Calculated properties

Within rVV10, rhombohedral HfTi₂Se₆ (R3̄, no. 148) is found to have a DOS within ~0.2 eV of EF of 0.257 states/eV per atom, a G_VRH of 22.65 GPa, a Young's modulus (Voigt–Reuss–Hill average) of 56.45 GPa, an elastic stiffness c11 of 108.3 GPa, an elastic stiffness c12 of 26.07 GPa and an elastic stiffness c13 of 15.02 GPa.

orthorhombic V₅Pd (Cmmm, no. 65) was studied in r2SCAN+SOC, where its DOS within ~0.2 eV of EF equals 0.858 states/eV per atom.

tetragonal Ru₂CuAl (P4mm, no. 99) was studied in DFT (PBEsol), where its DOS within ~0.2 eV of EF equals 0.602 states/eV per atom, its ⟨vF⟩ equals 2.395 10⁵ m/s, its G_VRH equals 107.2 GPa, its Young's modulus (Voigt–Reuss–Hill average) equals 277.1 GPa, its elastic stiffness c11 equals 362.2 GPa and its elastic stiffness c12 equals 136.9 GPa.

Within PBEsol+D3(BJ), SrAgSi3 (I4mm) (+2.4% biaxial strain in the (110) plane, other dimensions held) is found to have a DOS within ~0.2 eV of EF of 0.232 states/eV per atom, an elastic strain energy of 12.50 meV per atom and a mean in-plane stress σ∥ (positive = tensile) of 4.311 GPa.

Within HSE06 hybrid DFT, orthorhombic CaAuLi (Imm2, no. 44) (under 3 GPa pressure) is found to have a DOS within ~0.2 eV of EF of 0.383 states/eV per atom.

rhombohedral Hf₂AlN (R3̄m, no. 166) was studied in MS-B86bl, where its DOS within ~0.2 eV of EF equals 0.330 states/eV per atom and its ⟨vF⟩ equals 5.328 10⁵ m/s.

Within HSE06 hybrid DFT, Hg4S3Se (I4/mmm) is found to have a DOS within ~0.2 eV of EF of 0.351 states/eV per atom.

Mg2TiAl (P4/mmm) (on the lattice of Mg2TiSn) was studied in WC, where its DOS within ~0.2 eV of EF equals 0.636 states/eV per atom and its ⟨vF⟩ equals 3.491 10⁵ m/s.

Within HSE06 hybrid DFT, cubic MgTiNi₄ (F4̄3m, no. 216) (in the unit cell of MgHfNi₄) is found to have a DOS within ~0.2 eV of EF of 0.533 states/eV per atom.

Within AM05, AlB2-type VB₂ is found to have a DOS within ~0.2 eV of EF of 0.392 states/eV per atom and a ⟨vF⟩ of 5.029 10⁵ m/s.

hexagonal ZrGa₂ (P6/mmm, no. 191) was studied in WC+SOC, where its DOS within ~0.2 eV of EF equals 0.184 states/eV per atom.

Within WC, tetragonal YAuNiGe₂ (I4̄m2, no. 119) (in the unit cell of YCuNiGe₂) is found to have a DOS within ~0.2 eV of EF of 0.380 states/eV per atom.

Within r2SCAN meta-GGA, Ti2HfBi (P4/mmm) is found to have a DOS within ~0.2 eV of EF of 1.020 states/eV per atom and a ⟨vF⟩ of 2.572 10⁵ m/s.

hexagonal MoAl₃ (P6₃/mmc, no. 194) (in the unit cell of TiAl₃) was studied in HSE06 hybrid DFT, where its DOS within ~0.2 eV of EF equals 0.640 states/eV per atom.

Within optB86b-vdW, tetragonal Hf₃Ir₂Cu (P4/mmm, no. 123) is found to have a DOS within ~0.2 eV of EF of 0.638 states/eV per atom.

rhombohedral LaYBi₂ (R3̄m, no. 166) was studied in DFT (PBEsol), where its DOS within ~0.2 eV of EF equals 0.163 states/eV per atom, its ⟨vF⟩ equals 6.038 10⁵ m/s, its G_VRH equals 29.93 GPa, its Young's modulus (Voigt–Reuss–Hill average) equals 76.22 GPa, its elastic stiffness c11 equals 94.61 GPa and its elastic stiffness c12 equals 29.58 GPa.